Within LAK, ZnP4 (P21/c) is found to have a V/N of 19.2 Å³ per atom.